Calculated properties

Task: estimate the DFT-PBE result for a carbon-on-boron substitution (C_B) in Fe2AlB2 MAB phase (doped with 10% carbon) (remark: doubtful: the average over energy may be far from the value at the Fermi level itself, and can even change the other way).
Answer: density of states within about 0.4 eV of the Fermi level 0.414 states/eV per atom

Q: What does DFT-PBEsol give for a nickel-on-copper substitution (Ni_Cu) in BaCu2As2 (space group I4/mmm) (substitution level 1/10)?
A: The density of states within about 0.4 eV of the Fermi level is 0.452 states/eV per atom.